Calculated properties

When thermal ALD of TiSi2 on Si/Ti-terminated C54-TiSi2(131) (axes a < b < c) from Ti(CH3CH(CH3)O)4, then SiH4, then H2 (doses: 10 Pa for 2 s then 100 Pa for 10 s then 100 Pa for 10 s, with 5 s purges) is calculated with a mean-field microkinetic model on RPBE//rev-vdW-DF2 (worse than guessing on published processes) (remark: this model missed its lab check; growth from the precursor alone may be false; the model has no sink for the precursor's carbon, so any that stays limits growth; saturation is unsure, as dense layers rebuild the surface; no growth of TiSi2, with solid SiO2 favoured; that may be false, as this functional puts deposition too far uphill; the precursor alone deposits more if its residues can form a compound; a gap in growth may be false, as a full layer can jam in the model), the net Si growth per cycle (400 °C) is 0.00 atoms/nm² and the net Ti growth per cycle (400 °C) is 0.00 atoms/nm².